Simulation summary

extra Sr atom in OSG (SiCOH) with a methyl group on every Si, defect charge 0, energetically preferred site of each cell, arithmetic mean over cells | DD-PBE0 on r2SCAN geometries (remark: not checked against measurements; the glass is a bond-switching model) | solution energy (against a free Sr atom): -1.21 eV